| compound | case | method | remark | result |
|---|---|---|---|---|
| amorphous Al2O3 with 7.2 OH per nm² | surface O atom (bonded to 3 Al; accepting an H bond from O; 2.9 Å below the adsorbate-free surface's top heavy atom) beside the adsorbed product of the step O-H* + TiCl4 → O-TiCl3* + HCl, coverage 0.90 per nm² | PBEsol ΔSCF on r2SCAN+rVV10 geometries | its lab check passed, but had no case like this; one small patch, and a learned potential made the glass; the surface is metastable, as it has a lower form; the product may have lower forms | O 1s binding energy (referenced to the vacuum level of the adsorbate-free surface, calibrated to one measured line) 536.05 eV; ΔE_B(O 1s) relative to the substrate line 0.00 eV |
| a-InGaZnO (In:Ga:Zn = 5:1:3) | O atom (neighbours Zn at 1.91 Å (which has 4 O), In at 2.00 Å (4 O), In at 2.02 Å (5 O)), defect-free, quenched sample 5 | r2SCAN meta-GGA | not checked against measurements; a learned potential made the glass | O 1s binding energy shift in the initial-state approximation, relative to the O mean in the pristine film -0.38 eV |
| product complex of the gas-phase protolysis WH2Cp2 + CH3SH → WH2(CH3S)Cp + CpH | singlet | ωB97X-D3(BJ) | - | H-C internuclear distance for the bond formed in going from reactants to products 1.10 Å; H-C MBO (bond formed on reaction) 0.95 |
| single Cr atom adsorbed at an A-type, square-microfaceted step of Rh(111) | - | transition-state theory on RPBE with PBEsol's prefactor | the same calculation in r2SCAN+rVV10 missed its lab check on barriers | k_terrace per path for hopping (T = 25 °C) 3.3e+10 s⁻¹; k_terrace per path for hopping (T = 100 °C) 8.2e+10 s⁻¹ |
| amorphous Ga-Zn oxide (Ga:Zn = 1:2) | O atom (neighbours Zn at 1.93 Å (which has 4 O), Zn at 2.01 Å (4 O), Zn at 2.03 Å (4 O), Zn at 2.27 Å (4 O)), defect-free, quenched sample 1, 1 eV broadening, energy scale calibrated to ZnO's measured peak | r2SCAN with half a core hole | not checked against measurements; a learned potential made the glass | O K-edge XANES peak height (absolute cross section, peak 1 of 2) 1.08 Mb; O K-edge XAS peak cross-section (peak 2 of 2) 1.17 Mb |
| gaseous ZrCl3(NH2) | name: amidotrichlorozirconium | binary-encounter-Bethe (BEB) theory on G0W0 levels//ωB97X-D3(BJ) | not checked against measurements | ⟨σ_ion v⟩ for Maxwellian electrons at kT_e = 2 eV 3.2e-16 m³/s; ⟨σ_ion v⟩ for Maxwellian electrons at kT_e = 3 eV 3.1e-15 m³/s; ⟨σ_ion v⟩ for Maxwellian electrons at kT_e = 5 eV 2.3e-14 m³/s; ⟨σ_ion v⟩ for Maxwellian electrons at kT_e = 10 eV 1.2e-13 m³/s |
| SiHI2 adsorbed on Si-terminated C54-TiSi2(111) precovered with 3.7 N(CH3)2 per nm² | 1.36 nm² cell | optB88-vdW//rev-vdW-DF2 | the same calculation in rev-vdW-DF2 missed its lab check on clean surfaces; the layer rearranges into a higher form than its reference, and a lower one may exist | formation energy referenced to gas-phase HI, SiH4 and H2 -1.95 eV; shift in adsorption energy vs. the clean surface (positive if weaker) 0.54 eV |
| perovskite CaTiO3 with 1 K for Ca and 1 Ta for Ti per 8 formula units | one quasi-random cell, stress-free, space group P1, pseudocubic axes a ≤ b ≤ c | r2SCAN+rVV10 | not checked against measurements; the perovskite cell's tilts and polarity may come from its cation order; the cell is polar, so this may be a frozen ferroelectric's response; includes local shifts around the defects | formal-charge ionic polarization 11.6 μC/cm² |
| oxygen vacancy near the a-SiO2/β-Ga2O3(010) interface | 4.3 Å into the amorphous SiO2 from interface 1, at a site bonded to 2 Si, Fermi level at the VBM of β-Ga2O3, against O2 molecules | HISS | one site in one model; a nearby site is lower; a lower state of another sort isn't counted; not converged with the cell's size; not checked against measurements | formation energy of the +2 charge state -0.46 eV |
| the third transition state in the aqueous cleavage of the Si-O bond of Si(OH)2F-OSi(OH)3 (a cluster model of SiO2) by water | 4 further explicit waters, in pure water, associative path; at this point: H transfer | ωB97M-V/SMD//B3LYP-D4 | - | Wiberg bond index (WBI) for the Si-O bond to the departing group 0.45; central Si atomic charge (IAO) 1.92 e; IAO charge on the leaving O -0.94 e |
| non-crystalline In-Ga oxide of metal composition In:Ga = 2:1 | O atom (bonded to 4 In; 3.52 Å from the defect) at interstitial H (charge +1; as a hydroxyl; nearest metals In at 2.5 Å, In at 2.7 Å, In at 2.7 Å, In at 2.8 Å and In at 2.9 Å) | r2SCAN meta-GGA | such values missed their lab check; a learned potential made the glass | NQCC C_Q for ¹⁷O -3.70 MHz; quadrupole asymmetry parameter η 0.65 |
| amorphous Ga-Zn oxide (Ga:Zn = 1:5) | Zn atom (with a share of the trapped electrons; neighbours O at 1.90 and 1.94 Å; nearest metal Ga at 2.42 Å; 1.59 Å from the defect) at an O vacancy (charge 0; the missing O was bonded to 1 Ga and 3 Zn; nearest metals Zn at 1.6 Å, Ga at 1.6 Å, Zn at 2.4 Å, Zn at 2.4 Å and Ga at 3.2 Å) | r2SCAN ΔSCF | not checked against measurements; a learned potential made the glass | E_B(Zn 2p) − ⟨E_B(Zn 2p, defect-free film)⟩ 0.41 eV |
| β-gallium oxide | molybdenum on the gallium site, charge +1, spin 1, on the Ga site with 6 O at a mean 2.00 Å, about C1 symmetry, nucleus: Ga with 6 O at 1.92 to 2.13 Å, 3.16 Å from the atom with the most spin | HSE06 hybrid DFT | the isotropic part lacks core polarization | A_iso(⁶⁹Ga) 47.3 MHz; axial hyperfine coupling constant b of ⁶⁹Ga (with A∥ = a + 2b) 1.24 MHz |
| a-InGaZnO (In:Ga:Zn = 3:1:1) | O atom (bonded to 2 In and 1 Ga; 3.73 Å from the defect) at an O vacancy (charge +2; the missing O was bonded to 2 In and 1 Ga; nearest metals Ga at 1.7 Å, In at 2.1 Å, In at 2.3 Å, In at 3.2 Å and Ga at 3.3 Å) | r2SCAN meta-GGA | such values missed their lab check; a learned potential made the glass | NQCC C_Q for ¹⁷O 5.78 MHz; quadrupole asymmetry parameter η 0.61 |
| OH-functionalized amorphous SiO2 (4.1 groups/nm²) | reaction O-H* + O-Zr(NEt2)3* → (O)2Zr(NEt2)2* + HNEt2 (later ligand exchange; following O-H* + Zr(NEt2)4 → O-Zr(NEt2)3* + HNEt2; the grafted Zr is bonded to one O of the surface), 1.45 nm² cell | r2SCAN+rVV10 | may be largely strain; one patch of a glass that a learned potential made | highest occupied level of the slab relative to the vacuum level after the reaction and removal of any gaseous product -5.35 eV; energy of the slab's lowest unoccupied state relative to the vacuum level after reaction and removal of any gas-phase product -1.44 eV; reaction-induced change in the cell's outward surface dipole, with any gaseous byproduct removed, relative to the surface before the step 0.00 e Å |
| polar o-HfO2 with 6.25% of the cations replaced by Gd and 1.56% of the O sites left vacant as compensation | clamped to the polar phase's (001) plane at +2% biaxial strain, in its own lowest orientation, one quasi-random Hf30Gd2O63 cell | r2SCAN+rVV10 | - | cell volume divided by the number of cation sites 34.26 Å^3; in-plane film stress, averaged over the two in-plane directions (tensile > 0) 5.7 GPa |
| non-crystalline In-Ga oxide of metal composition In:Ga = 1:1 | In atom (neighbours O at 2.08, 2.16, 2.17, 2.17, 2.32 and 2.32 Å; nearest metal Ga at 3.02 Å; 3.78 Å from the defect) at interstitial H (charge +1; as a hydroxyl; nearest metals In at 2.4 Å, Ga at 2.4 Å, Ga at 2.5 Å, In at 2.6 Å and In at 3.8 Å) | r2SCAN meta-GGA | not checked against measurements; a learned potential made the glass; without the cell's charged background, about 0.2 eV higher per unit of positive charge; with the core hole its sign may differ | In 1s binding energy shift in the initial-state approximation, relative to the In mean in the pristine film 0.19 eV; initial-state contribution to the In 1s binding energy shift, referenced to the same atom with no defect present 0.52 eV |
| β-Si3N4(0001) with 6.0 NH2 and 6.0 NH per nm² | reaction N-H* + SiMe2(OMe)2 → N-SiMe2(OMe)* + MeOH (first ligand exchange), 1.50 nm² cell | transition-state theory on r2SCAN+rVV10 | this method missed its lab check on barriers; a higher saddle may lie on the way | log10(k/s⁻¹) from the adsorbed state at 100 °C -3.8; log10(k/s⁻¹) from the adsorbed state at 200 °C -0.7; log10(k/s⁻¹) from the adsorbed state at 300 °C 1.3; log10(k/s⁻¹) from the adsorbed state at 400 °C 2.7 |
| bilayer of BiTeBr (Te-Bi-Br from the bottom) on BiTeBr (Br-Bi-Te from the bottom) with its upper layer shifted 1/6 of the cell's long diagonal from AcB BaC stacking | sites lettered from the bottom, anions in capitals, AcB CbA is at 1/3 | r2SCAN+rVV10 | not checked against measurements | energy relative to AcB CbA stacking 56.47 meV per unit cell; van der Waals gap (distance between facing atomic planes) 3.788 Å |
| the aqueous equilibrium [WO(OH)3(H2O)2] + C6H8O7 ⇌ [WO(C6H6O7)(OH)(H2O)] + 3 H2O | ligand, in any protonation state: citrate | LC-ωPBE-D3(BJ)/SMD//B3LYP-D4 with no outer waters | not checked against measurements, and ωB97M-V/SMD's mean absolute error on binding constants is 9.3 log units | log K_eq at 25 °C 9.9 |
| AlN (aluminum nitride) | nitrogen interstitial next to scandium on the aluminum site, charge +1, spin 1, about Cs symmetry, nucleus: Sc with 6 N at 2.02 to 2.55 Å, part of the defect, 2.14 Å from the atom with the most spin | PBEsol on HSE06 geometries | not checked against measurements | eQV_zz/h at the ⁴⁵Sc nucleus -40.4 MHz |
| O vacancy near the o-HfO2(100)/a-Al2O3 interface | 4.2 Å into the amorphous Al2O3 from interface 1, at a site bonded to 3 Al, Fermi level at the VBM of orthorhombic HfO2, against O2 molecules | HISS | one site in one model; not checked against measurements | formation energy of the +1 charge state 2.71 eV; formation energy of the 0 charge state 7.02 eV |
| a-InGaZnO (In:Ga:Zn = 3:2:1) | O atom (bonded to 2 In and 1 Ga at 1.85 to 2.12 Å), defect-free, quenched sample 4 | r2SCAN with semicore states | such values missed their lab check; a learned potential made the glass | NQCC C_Q for ¹⁷O 5.67 MHz |
| non-crystalline Ga-Zn oxide of metal composition Ga:Zn = 2:1 | H atom (neighbours Zn at 1.63 Å (which has 3 O), Zn at 1.67 Å (3 O); nearest O at 2.41 and 2.61 Å) at interstitial H (charge -1; as H on metal; nearest metals Zn at 1.6 Å, Zn at 1.7 Å, Zn at 2.8 Å, Ga at 3.0 Å and Zn at 3.1 Å) | r2SCAN meta-GGA | such values missed their lab check, which had only other elements; a learned potential made the glass; usually not the lowest form at this charge | ²H C_Q 0.077 MHz; quadrupole asymmetry parameter η 0.28 |
| N vacancy with added H near the Al2O3/GaN(0001) interface | 1.5 Å into the GaN from interface 1, the Ga face, (0001), of GaN against Al2O3 | r2SCAN meta-GGA | one site in one model; the defect moves or rebonds away from this site; includes a wider rearrangement of the stack; the passivant doesn't stay bonded at the defect; its depth differs with its charge; not checked against measurements | hydrogen binding energy (positive when bound, relative to the free atom) for a charge-conserving reaction at q = +3 0.96 eV; hydrogen binding energy (positive when bound, relative to the free atom) for a charge-conserving reaction at q = +2 2.87 eV; E_b vs. free H atom (E_F = E_V of GaN, positive when bound) 2.80 eV; energy released on binding a free H atom with the Fermi level in the middle of the GaN band gap 2.09 eV |
| the aqueous cleavage of the Si-N bond of SiF3-NHSiH3 (a cluster model of silicon nitride) by H3PO4 | 4 further explicit waters, etchant at 1 mol/L, associative path | LC-ωPBE-D3(BJ)/SMD//B3LYP-D4 | this method missed its lab check; the change with temperature is unreliable; another path, with a much lower barrier, may be taken instead; ωB97M-V's Si-N barriers are far below those from measured etch rates | log₁₀(k_TST/s⁻¹) per bond (80 °C, [etchant] = 1 M) 5.5; log₁₀(k_TST/s⁻¹) per bond (160 °C, [etchant] = 1 M) 7.1 |
| P21/c ZrO2 co-doped with 6.25% La and 6.25% Sc on the cation sublattice, charge-compensated by vacancies on 3.12% of O sites | stress-free, one quasi-random Zr28La2Sc2O62 cell | DFT-LDA | - | mean static relative permittivity at constant strain 20.0; ε_min^S (static, smallest principal value) 17.4; intermediate principal static κ at fixed strain 20.3; largest principal low-frequency dielectric constant, clamped (fixed strain) 22.3 |
| gas-phase ion-pair formation e⁻ + AsMe2(NiPr2) → AsMe(NiPr2)⁺ + CH3⁻ + e⁻ | - | ωB97M-V//ωB97X-D3(BJ) | not checked against measurements | thermochemical threshold E_th(0 K) 8.66 eV |
| near-interfacial C_i defect in the Al2O3-on-4H-SiC(0001) structure | 3.1 Å into the amorphous Al2O3 from interface 1, the Si face, (0001), of 4H-SiC against Al2O3, bonded to 1 Al + 2 O at charge +2, bonded to 4 Al at charge -4 | HSE06 hybrid DFT | one site in one model; its depth differs with its charge; this method missed its lab check | position of the +2/0 charge transition level relative to the valence-band maximum of 4H-SiC 1.05 eV; (+2/0) level below E_C of 4H-SiC 2.09 eV; (+2/0) charge transition level above the a-Al2O3 VBM 2.94 eV; E_C − E_t (+2/0, a-Al2O3) 2.49 eV |
| reduced-density amorphous InGaZnO4 (ρ = 5.53 g cm⁻³) | Ga atom (bonded to 4 O; 3.35 Å from the defect) at two interstitial H from a split H2 (charge 0; as one H on metal and a hydroxyl; the metals nearest to either H are Zn at 1.6 Å, Ga at 2.4 Å, Zn at 2.5 Å, Ga at 2.6 Å and Zn at 2.7 Å) | LAK on r2SCAN geometries | such values missed their lab check; a learned potential made the glass | C_Q (e²qQ/h) of ⁷¹Ga -19.3 MHz |
| Sn–N hydrolysis step in wet etching of surface-oxidized tin nitride by pure water (Sn(OH)3-NHSn(OH)3 cluster) | 3 further explicit waters, in pure water, hydrolysis | PBE0-D3(BJ)/SMD//B3LYP-D4 | this method missed its lab check; the metal has fewer neighbors than in many solids, so may react far more easily than its film; the metal may hold too few waters; ωB97M-V's barriers on metals are below measured ones; forms with a further bridge, which can be much lower, were left out | Gibbs free energy barrier at 25 °C (largest rise from the reactants or any preceding minimum) 62.1 kJ/mol; log10 of the Eyring rate constant per bond (s⁻¹) in pure water at 25 °C 1.9 |
| bare Al(111) | Ta atom (in Cl4Ta; bonded to 4 Cl, and to 4 Al of the surface) of the adsorbed product of the step TaCl5 → TaCl4* + Cl*, coverage 0.91 per nm² | RPBE ΔSCF on r2SCAN+rVV10 geometries | its lab check passed, but had no case like this; its calibration, in a metal, may not carry over; the product may have lower forms; less sure for a transition metal in a compound | E_B(Ta 4f7/2) (E_F = 0, calibrated to one experimental line) 23.67 eV |